{"compound": "Pt4AuCu", "space_group": "P4/mmm", "system": "(110) surface, 7.8 Å film", "method": "PBEsol", "surface formation energy [J m⁻²]": 2.00}
{"compound": "CsRb4F5", "space_group": "C2/m", "system": "(010) surface, 8.0 Å film", "method": "r2SCAN", "IP [eV]": 5.59}
{"compound": "rock-salt CdS", "space_group": "Fm3̄m", "system": "Sr replacing Cd, 1 in every 16 substituted", "method": "MACE-MPA-0 (machine-learned potential)", "substitutional energy [eV]": -3.13}
{"compound": "YSeF", "space_group": "Pnma", "system": "neutral H interstitial, 24-atom supercell", "method": "OFR2", "net spin magnetic moment per cell [μB]": 1, "max. atomic spin moment ms [μB]": 0.186}
{"compound": "Y₂CI₂", "space_group": "P3̄m1", "system": "neutral missing Y atom, 45-atom supercell", "method": "r²SCAN+D3(BJ)", "remark": "doubtful: differences from other cells or methods may come from unequal k-meshes, smearings or other settings", "max. atomic spin moment ms [μB]": 0.606}
{"compound": "V₂WO₆", "space_group": "P4₂/mnm", "method": "r2SCAN", "cell length a [Å]": 4.622, "unit-cell parameter c [Å]": 8.860, "measured": "a = 4.629, c = 8.912 Å (trirutile, X-ray powder diffraction)"}
{"compound": "(010) TlCs₂As surface", "space_group": "P2₁/m", "system": "7.5 Å thick", "method": "TASK", "IP [eV]": 1.89}
{"compound": "KSrSb", "space_group": "P63/mmc", "system": "(10-10) surface, 10.0 Å film", "method": "SCAN+rVV10", "work function [eV]": 3.64}
{"compound": "Fe₃B₇O₁₃Cl", "space_group": "R3c", "system": "neutral missing B atom (site 3 of 3), 48-atom simulation cell, with respect to the elemental phases", "method": "HSE06", "remark": "doubtful: it includes the strain energy of another functional's geometry", "defect formation energy [eV]": 7.33}
{"compound": "Ba₄Zn₄P₂BiSbO₂", "space_group": "P1", "method": "r2SCAN", "V/N [A^3/atom]": 24.2}
{"compound": "ordered TiIn₀.₈Ga₀.₂", "space_group": "P4/mmm", "method": "HSE06", "D(E) averaged from about 0.2 eV below to about 0.2 eV above EF [states/eV per atom]": 0.464}
{"compound": "Sc2Te3", "space_group": "C2/m", "system": "(010) surface, 18.2 Å film", "method": "LDA", "electron affinity [eV]": 4.64}
{"compound": "(100) CuNiRhTa surface", "space_group": "I4̄m2", "system": "3.8 Å thick", "method": "HSE06", "D(E) averaged from about 0.2 eV below to about 0.2 eV above EF [states/eV per atom]": 0.614}
{"compound": "TiAuAl", "space_group": "I4mm", "method": "PBEsol+DMFT", "largest local d moment surviving at long times in the paramagnet [μB]": 0.216, "highest instantaneous on-site magnetic moment of the d electrons [μB]": 1.662, "quasi-particle mass in units of the bare band mass": 1.217}
{"compound": "AgCu₃Sr₄Ba₄Sb₄", "space_group": "P4̄3m", "method": "PBEsol", "V/N [A^3/atom]": 31.5}
{"compound": "(112̄0) LuLiSTe surface", "space_group": "P3m1", "system": "10.2 Å thick", "method": "HSE06", "IP [eV]": 5.51}
{"compound": "ordered ScIn₀.₈Ga₀.₂", "space_group": "P4/mmm", "system": "neutral Sc-on-Ga antisite defect, 40-atom supercell", "method": "r2SCAN", "D(E) averaged from about 0.4 eV below to about 0.4 eV above EF [states/eV per atom]": 0.847}
{"compound": "Sr4SbAsBr2", "space_group": "I-4m2", "method": "PBEsol", "polycrystalline transverse sound velocity [km s⁻¹]": 2.050, "ΘD (elastic) [K]": 210.2, "direction-averaged hole mass mh (harmonic mean) [m_0]": 0.433}
{"compound": "(101̄1) NiTaSi surface", "space_group": "R3̄m", "system": "13.2 Å thick", "method": "HSE06", "remark": "doubtful: it includes the strain energy of another functional's geometry", "surface formation energy [J m⁻²]": 2.40}
{"compound": "Al₂CuCoIr₂Ti₂", "space_group": "P4̄m2", "system": "neutral missing Co atom, 32-atom supercell", "method": "r2SCAN", "D(E) averaged from about 0.4 eV below to about 0.4 eV above EF [states/eV per atom]": 0.464, "near-EF spin polarization [%]": 23.79, "net spin magnetic moment per cell [μB]": 2.349, "max. atomic spin moment ms [μB]": 1.451}
{"compound": "VBaF₆", "space_group": "R3̄m", "method": "PBEsol", "max. atomic spin moment ms [μB]": 0.815}
{"compound": "Al₂BP₂As", "space_group": "P3m1", "system": "Se replacing P (next to 1 B), 1 in every 18 substituted", "method": "HSE06", "calculated largest energy gap near the Fermi level [eV]": 1.784, "calculated highest occupied to lowest unoccupied eigenvalue gap [eV]": 0.000}
{"compound": "TaZr₃S₈", "space_group": "R3̄m", "system": "neutral C interstitial, 24-atom supercell", "method": "HSE06+D3(BJ)", "D(E) averaged from about 0.4 eV below to about 0.4 eV above EF [states/eV per atom]": 0.209}
{"compound": "Cu2GeS2Se", "space_group": "Imm2", "method": "SevenNet-0 (machine-learned potential)", "incompressibility [GPa]": 67}